Calculated properties

| Crystal | Space group | Case | Functional | Remark | Result |
|---|---|---|---|---|---|
| Mg5Pd4Pt | P4/mmm | +2.25% shear strain between [100] and [001] | HSE06 | doubtful | average DOS within approximately ±0.2 eV of the Fermi level 0.229 states/eV per atom |
| IrAg2CuAl4 | P3m1 | +1.5% biaxial strain in the (0001) plane | PBEsol | - | mean atomic volume 15.9 Å³ per atom |